Simulation summary

SrCd₂As₂ (strontium cadmium arsenide) in P3̄m1 | MACE-MPA-0 (machine-learned potential) | E_form: -0.6 eV per atom
CuCs₂AsF₆ in P4/mmm | PBEsol | E_form: -2.1 eV per atom
CuMnV2S7 in C2 | vdW-DF-C09 (remark: doubtful: it includes the strain energy of another functional's geometry) | E_form: -0.6 eV per atom
Zn₂Pb₂STe₃ in Pm | PET-OMAD-S (machine-learned potential) | E_form: -0.3 eV per atom
ZrMoSi₄ (zirconium molybdenum silicide) in F222 | rev-vdW-DF2 (remark: doubtful: it includes the strain energy of another functional's geometry) | E_form: -0.4 eV per atom
Ir-Ni compound Ir₁₁Ni in P6̄m2 | PBEsol | E_form: 0.1 eV per atom
CoPtNi2Si4 in Pm | r2SCAN | E_form: -0.5 eV per atom
Nb₆CN₂ in P312 | r2SCAN (remark: doubtful: it includes the strain energy of another functional's geometry) | E_form: -1.0 eV per atom
Fe₃Ni₃AlSb (iron nickel aluminum antimonide) in Amm2 | SevenNet-l3i5 (machine-learned potential) | E_form: -0.2 eV per atom
Ta2ZrCN2 in Cm | vdW-DF | E_form: -1.1 eV per atom
Pb₂TiSnO₆ (lead titanium tin oxide) in Amm2 | PBE | E_form: -1.8 eV per atom
TiMo2N3 in P-3m1 | PET-OMat-S (machine-learned potential) | E_form: -0.8 eV per atom
CoAgAl in I4mm | PBEsol | E_form: -0.1 eV per atom
HgZn₃Se₄ (mercury zinc selenide) in P3m1 | PBE | E_form: -0.6 eV per atom
SnPtSe₄ (tin platinum selenide) in P3̄m1 | PBE+D3(BJ) | E_form: -0.4 eV per atom
TiHfSbP in P3m1, P3m1 site ordering, fraction of unlike pairs = 25% | SevenNet-l3i5 (machine-learned potential) | E_form: -1.0 eV per atom
SnTiCaSrO₆ in Pmmm | MACE-MPA-0 (machine-learned potential) | E_form: -2.8 eV per atom
La₂YAlO₆ (lanthanum yttrium aluminum oxide) in P3m1 | r2SCAN | E_form: -3.3 eV per atom
Ag-Fe-Ni-Al compound AgFeNiAl in F4̄3m | PBE | E_form: 0.0 eV per atom
LiLaRu₂O₆ (lithium lanthanum ruthenium oxide) in Imm2 | MACE-MPA-0 (machine-learned potential) | E_form: -1.8 eV per atom
Ge₃C in Pmn2₁ | PBE (remark: doubtful: it includes the strain energy of another functional's geometry) | E_form: 0.4 eV per atom
niobium iron antimonide in F4̄3m | PBEsol | E_form: -0.4 eV per atom
CoTe2 in Pa-3 | rev-vdW-DF2 | E_form: -0.2 eV per atom; vs expt.: CoTe2 (Pnnm): formation enthalpy = -19.5 kcal/mol (measured at 603-723 K, corrected to 298 K with estimated heat capacity change, emf cell)
Hf₂TaNbC₄ (hafnium tantalum niobium carbide) in Imm2 | PBE | E_form: -0.8 eV per atom
cobalt disilicide in P6/mmm | PBE | E_form: 0.3 eV per atom; vs expt.: CoSi2 (Fm-3m): formation enthalpy = -103 kJ/mol
Ge₂SiC in P6̄m2 | LDA (remark: doubtful: it relaxed to a cell whose proportions differ from the given one's by over 8%) | E_form: 1.3 eV per atom
Al₂Y₂BN₅ in R3m | PET-MAD-S 1.6 (machine-learned potential) | E_form: -1.0 eV per atom
InGaSb₂ (indium gallium antimonide) in P3m1 | PBEsol | E_form: -0.1 eV per atom
manganese telluride in R3̄m | r2SCAN (remark: doubtful: it includes the strain energy of another functional's geometry) | E_form: -0.5 eV per atom; vs expt.: MnTe (hexagonal, P63/mmc): formation enthalpy = -109.2 kJ/mol, or -0.5659 eV/atom (298 K)
CdZnSe₂ (cadmium zinc selenide) in P4̄m2 | PBEsol | E_form: -0.6 eV per atom
NaKGeAs₂ in Ima2 | PBEsol (remark: doubtful: it includes the strain energy of another functional's geometry) | E_form: -0.3 eV per atom
TaLi₂SbO₆ in R3 | TPSS (remark: doubtful: it includes the strain energy of another functional's geometry) | E_form: -2.2 eV per atom